Simulation summary

theta-Al$_{2}$O$_{3}$, vacancy–H defect pair ($\mathrm{V_{O}}$–$\mathrm{H_{i}}$), charge +1, at a 3-fold site of O, Cs symmetry, local vibrational mode: the only one, mainly a stretch of Al-H by HSE06 at r²SCAN's lattice (remark: the H fills the vacancy) => harm. freq. 1535 cm^-1
4H-SiC [P6$_{3}$mc], As–N defect pair ($\mathrm{As_{Si}}$–$\mathrm{N_{i}}$), 4H polytype, charge 0, C1 symmetry, local vibrational mode: the 2nd highest of 2 by HSE06 at r²SCAN's lattice (remark: may lie within the host's longitudinal optical band) => harm. freq. 993 cm^-1